[DFT (r2SCAN)] MgTiRuIr (F4̄3m): interband ε2 (3 eV) = 28, interband ε2 (5 eV) = 9.2
[DFT (r2SCAN)] cubic CoSe2 (Pa-3): interband ε2 (0.5 eV) = 32, interband ε2 (0.75 eV) = 23, interband ε2 (1 eV) = 13, interband ε2 (1.25 eV) = 7.0, interband ε2 (1.5 eV) = 5.0, interband ε2 (2 eV) = 13
[DFT (r2SCAN)] Ni5SiBi (P4/mmm): interband ε2 (0.5 eV) = 54, interband ε2 (0.75 eV) = 74, interband ε2 (1 eV) = 49, interband ε2 (1.25 eV) = 38, interband ε2 (1.5 eV) = 31, interband ε2 (2 eV) = 16
[DFT (r2SCAN)] V₂Fe₂Co₂GeSi (P4̄m2): interband ε2 (3 eV) = 24, interband ε2 (5 eV) = 9.1
[DFT (r2SCAN)] LaAg₃Au (I4mm): interband ε2 (3 eV) = 6.0, interband ε2 (5 eV) = 7.4
[DFT (r2SCAN)] CaNiSn (Pnma): interband ε2 (0.5 eV) = 63, interband ε2 (0.75 eV) = 40, interband ε2 (1 eV) = 27, interband ε2 (1.25 eV) = 18, interband ε2 (1.5 eV) = 13, interband ε2 (2 eV) = 9.7
[DFT (r2SCAN)] V₆RuRh (Cmmm): interband ε2 (0.5 eV) = 78, interband ε2 (0.75 eV) = 80, interband ε2 (1 eV) = 64, interband ε2 (1.25 eV) = 56, interband ε2 (1.5 eV) = 49, interband ε2 (2 eV) = 30
[DFT (r2SCAN)] CaPtAl₆ (P4/mmm): interband ε2 (0.5 eV) = 50, interband ε2 (0.75 eV) = 32, interband ε2 (1 eV) = 27, interband ε2 (1.25 eV) = 20, interband ε2 (1.5 eV) = 18, interband ε2 (2 eV) = 18
[DFT (r2SCAN)] Mg₂Pd₃Ag (P4/mmm): interband ε2 (3 eV) = 7.5, interband ε2 (5 eV) = 4.4
[DFT (r2SCAN)] YNiC₂ (Amm2): interband ε2 (3 eV) = 9.3, interband ε2 (5 eV) = 5.6
[DFT (r2SCAN)] Mg₂AgGe (P4/mmm): interband ε2 (3 eV) = 5.1, interband ε2 (5 eV) = 3.2
[DFT (r2SCAN)] TiNb₂V₂B₆ (Cmmm): interband ε2 (3 eV) = 16, interband ε2 (5 eV) = 11
[DFT (r2SCAN)] Mg₃Ni₂In₇ (Cmmm): interband ε2 (0.5 eV) = 129, interband ε2 (0.75 eV) = 84, interband ε2 (1 eV) = 47, interband ε2 (1.25 eV) = 31, interband ε2 (1.5 eV) = 26, interband ε2 (2 eV) = 21
[DFT (r2SCAN)] Sc4GaCSb (Cmcm): interband ε2 (3 eV) = 14, interband ε2 (5 eV) = 8.1
[DFT (r2SCAN)] Nb₁₄RhPd (Cmmm): interband ε2 (3 eV) = 18, interband ε2 (5 eV) = 16
[DFT (r2SCAN)] Cu₈ZnAl₂ (P1̄): interband ε2 (0.5 eV) = 55, interband ε2 (0.75 eV) = 14, interband ε2 (1 eV) = 6.3, interband ε2 (1.25 eV) = 3.9, interband ε2 (1.5 eV) = 2.9, interband ε2 (2 eV) = 2.1
[r²SCAN+rVV10] Sc4BiSbTe2 (P2/m): interband ε2 (3 eV) = 11, interband ε2 (5 eV) = 8.0
[DFT (r2SCAN)] Ca₃Ni₂Zn₂P₄ (P3̄m1): interband ε2 (0.5 eV) = 2.3, interband ε2 (0.75 eV) = 15, interband ε2 (1 eV) = 4.3, interband ε2 (1.25 eV) = 3.3, interband ε2 (1.5 eV) = 6.8, interband ε2 (2 eV) = 3.9
[DFT (r2SCAN)] YGa₆Al (P4/mmm): interband ε2 (0.5 eV) = 149, interband ε2 (0.75 eV) = 141, interband ε2 (1 eV) = 92, interband ε2 (1.25 eV) = 63, interband ε2 (1.5 eV) = 62, interband ε2 (2 eV) = 33
[DFT (r2SCAN)] La₃Rh₃Ga₈ (C2/m): interband ε2 (3 eV) = 14, interband ε2 (5 eV) = 9.0
[DFT (r2SCAN)] Cu₆AuGa₂ (Immm): interband ε2 (0.5 eV) = 62, interband ε2 (0.75 eV) = 48, interband ε2 (1 eV) = 54, interband ε2 (1.25 eV) = 39, interband ε2 (1.5 eV) = 22, interband ε2 (2 eV) = 9.6
[DFT (r2SCAN)] TaPtGe (Pnma): interband ε2 (3 eV) = 16, interband ε2 (5 eV) = 12
[r²SCAN+rVV10] La₆PSe₂S₃ (C2/m): interband ε2 (3 eV) = 3.5, interband ε2 (5 eV) = 5.4
[DFT (r2SCAN)] Y₃Mg₂Au₃Zn (Amm2): interband ε2 (3 eV) = 7.3, interband ε2 (5 eV) = 6.7